- BaAg2HfSe4 (I222), (001) surface, 12.7 Å film: DFT (r2SCAN) surface energy 0.25 J/m²